* Ir5InAl4 [P4/mmm]: PET-MAD-S 1.6 (machine-learned potential) bulk modulus 197 GPa
* TiCuAu8 [C2/m]: MACE-MPA-0 (machine-learned potential) bulk modulus 136 GPa
* Ba2Rh2Zn [R-3m]: MACE-MPA-0 (machine-learned potential) bulk modulus 23 GPa
* FePt3Ni4 [Immm]: EAM (force field) bulk modulus 202 GPa
* Zr2SiGeO8 [I-4m2]: rigid-ion Morse (force field) bulk modulus 244 GPa
* Sc4ZrTi3Co8 [Pm-3m]: r2SCAN (remark: doubtful) bulk modulus 125 GPa
* SrLa5Ag6 [Cmmm]: MACE-MPA-0 (machine-learned potential) bulk modulus 44 GPa
* Ti3S [Cmcm]: PBEsol bulk modulus 153 GPa
* W3Ta2MoAl2 [Pm]: HSE06 bulk modulus 241 GPa
* KPtF6 [R-3]: SevenNet-0 (machine-learned potential) bulk modulus 17 GPa
* SiTeS [C2]: PET-OMat-S+D3(BJ) (machine-learned potential) bulk modulus 14 GPa
* Ba2SnTe3 [P-3m1]: PBEsol bulk modulus 36 GPa
* Sr2N2Cl [C2/c]: PET-OMat-S (machine-learned potential) bulk modulus 40 GPa
* Rh2ZnPdBi8 [I4/mmm]: r2SCAN bulk modulus 78 GPa
* Mn3Ni [I4/mmm]: PET-OMat-S (machine-learned potential) bulk modulus 107 GPa
* Sc2HfPd3Ge3 [Amm2]: PET-OMat-S (machine-learned potential) bulk modulus 126 GPa